First-principles data

β-tungsten monoboride, (100)-oriented surface, 9.5 Å film / TM / work function: 4.82 eV
tetragonal Rh2Co3 intermetallic (I4/mmm) / r2SCAN / density of states within about 0.2 eV of the Fermi level: 1.107 states/eV per atom / spin polarisation near the Fermi level: -33.96 % / largest spin moment on one atom: 2.021 μB
InSbSe3, two-dimensional crystal / TPSS / electron affinity: 4.73 eV
trigonal YCuS2 (yttrium copper sulfide) (P3m1) / SevenNet-l3i5+D3(BJ) (machine-learned potential) / lowest optical phonon at the zone centre (negative if imaginary): 90.95 cm⁻¹
ScBi2SbSe6 (Cm), sheet, 1 layer / HISS / calculated band gap: 1.53 eV
CsZnAs (C2/m), Si substituting for As, 1 in 12 / r2SCAN (remark: doubtful) / net spin moment of the cell: 0.333 μB / largest spin moment on one atom: 0.040 μB
C40 titanium disilicide, (0001)-oriented surface, 6.5 Å film / WC (remark: doubtful: it includes the strain energy of another functional's geometry) / surface energy: 2.04 J/m2
monoclinic Rb4Au2O (rubidium gold oxide) (C2/m), (010)-oriented surface, 4.3 Å film / vdW-DF-cx / ionization energy: 2.22 eV
Ga2SeS, sheet / HISS / ionization energy: 6.80 eV
CoNiGe (P-62m), (10-10) surface, 22.8 Å film / r2SCAN+rVV10 (remark: doubtful: it includes the strain energy of another functional's geometry) / surface energy: 1.53 J/m2
monoclinic Sr2Ir2Si (strontium iridium silicide) (C2/c) / PET-OMat-S (machine-learned potential) / energy of formation: -0.56 eV/atom
tetragonal ScTi2Ga4 intermetallic (I4/mmm), (101)-oriented surface, 12.5 Å film / r2SCAN / surface energy: 1.51 J/m2
monoclinic CsSnSb (cesium tin antimonide) (C2/m) / BLYP (remark: doubtful: it includes the strain energy of another functional's geometry) / energy of formation: -0.34 eV/atom
trigonal Sr9In3O2 (strontium indium oxide) (P-3m1), barium at the strontium position (Ba_Sr) (12-fold site), 1 in 18 / PBEsol / density of states within about 0.4 eV of the Fermi level: 0.812 states/eV per atom
LiLuS2 (R-3m), neutral S vacancy, 28-atom cell, from the pure elements / r2SCAN / defect formation energy: 5.14 eV
tetragonal VFe2Ni intermetallic (P4/mmm) / PBEsol+DMFT / largest lasting moment of a d shell in the paramagnet: 0.936 μB / largest instantaneous moment of a d shell: 2.012 μB